Simulation summary

Q: What does r²SCAN+rVV10 give for the etch step (*Ge)2GeF2 + HF(g) + HF(g) → (*Ge)GeF3 + *GeH + HF(g) (HF breaking the Ge-Ge back bond, with a second HF as the proton's relay; once the site has reacted with 1 HF) on Ge(111), with one H on each top Ge atom (1.25 nm² cell)?
A: The Δμ⊥ per cell (initial surface → TS, outward positive) is -0.12 e Å and the change in perpendicular dipole moment per cell from the starting surface to the end of the step (positive towards the vacuum, any evolved gas removed) is -0.16 e Å.

Task: estimate the r²SCAN+rVV10 result for the etch step (*Si)2SiCl2 + HCl(g) → (*Si)SiCl3 + *SiH (HCl breaking the Si-Si back bond; once the site has reacted with 1 Cl2) on Cl/Si0.5Ge0.5(100)-(2×1) at a coverage of one Cl on each dimer atom (reactant geometry at Si: r(Si–Cl) = 2.04, 2.06 Å and r(Si–Si) = 2.33, 2.33 Å, scissile bond 2.33 Å, A_cell = 1.22 nm²) (remark: includes the strain of a crowded layer; one random arrangement of the alloy).
Answer: Δμ⊥ per cell (initial surface → TS, outward positive) 0.12 e Å, Hirshfeld atomic charge q(Cl) of the reacting atom at the TS 0.04 e, Hirshfeld atomic charge q(H) of the reacting atom at the TS 0.02 e and change Δp in the outward component of the cell's electric dipole moment from the starting surface to the final state with products adsorbed 0.04 e Å